Compound & System & Theory & Remark & Length of the breaking C-C bond at the TS [Å] & Transition-state imaginary-mode wavenumber with immobile slab atoms, sign dropped [cm⁻¹] & Total net Bader charge of the adsorbed species in the TS geometry [e] & ZPE difference between transition state and initial state [eV] \\
\hline
reaction cyclo[CCHCH2CHCHCHCHCH]* → CHCHCHCHCHCH2CHC* on Al-terminated θ-CuAl2(001) & - & rev-vdW-DF2 & - & 2.24 & 359 & -2.96 & -0.08 \\
the reaction C2H5* → CH3* + CH2* on Cu(111) & - & rev-vdW-DF2 & - & 2.34 & 249 & -0.45 & -0.11 \\
splitting of CH3CH* into CH3* and CH* on the tetragonal WSi2(112) surface with silicon as the outermost layer & - & rev-vdW-DF2 & - & 2.04 & 541 & -1.42 & -0.08 \\
reaction ring-C6* → chain-C6* on Al-terminated γ-TiAl(110) & chain-C6: a chain of bare carbon atoms, ring-C6: a ring of bare carbon atoms & rev-vdW-DF2 & the surface itself rearranges & 1.98 & 411 & -4.34 & -0.05 \\
C2H2(ads) → 2 CH(ads) on Ru(0001) & - & rev-vdW-DF2 & - & 2.09 & 249 & -0.79 & -0.05 \\
reaction cyclo[C(CC)CCHCHCH]* → cyclo[CCCHCHCH]* + C2* on Al/Ir-terminated IrAl(110) & - & rev-vdW-DF2 & a much lower path may exist & 1.95 & 439 & -2.19 & -0.06 \\
the reaction CF3C(O)2CC(CF3)O* → CC(CF3)O* + CF3C(O)O* on Rh(211) & - & rev-vdW-DF2 & - & 2.05 & 402 & -1.43 & -0.04 \\
CH2C(O)CHC(CH2)O* dissociation into CH2C(O)CHCO* and CH2* on Ni(111) & - & rev-vdW-DF2 & - & 2.04 & 384 & -1.26 & -0.12 \\